Simulation summary

## gaseous YCl2(OiPr), name: dichloro(isopropoxo)yttrium
ωB97X-D3(BJ) results
Y-Cl distance (center to ligand): 2.465 Å
Y-O distance: 1.979 Å
Cl-Y-Cl angle: 123 degrees
smallest Cl-Y-O angle: 118 degrees
largest Cl-Y-O angle: 119 degrees

## gaseous YCl2
PBE0-D3(BJ) results
Y-Cl distance (centre to ligand): 2.416 Å
intrinsic atomic orbital charge on the central Y: 0.84 e
Bader charge on the central Y: 1.48 e

## gaseous YCl2(hmds), hmds: bis(trimethylsilyl)amido
PBE0-D3(BJ) results
Y-Cl distance (centre to ligand): 2.480 Å
Y-N distance (centre to ligand): 2.152 Å
intrinsic atomic orbital charge on the central Y: 1.23 e
Bader charge on the central Y: 2.12 e

## gaseous YCl2(SH)⁻, doublet, anion of: dichloro(sulfanyl)yttrium
ωB97X-D3(BJ) results
Y-Cl distance (center to ligand): 2.508 Å
Y-S distance: 2.600 Å
Cl-Y-Cl angle: 118 degrees
smallest Cl-Y-S angle: 110 degrees
largest Cl-Y-S angle: 114 degrees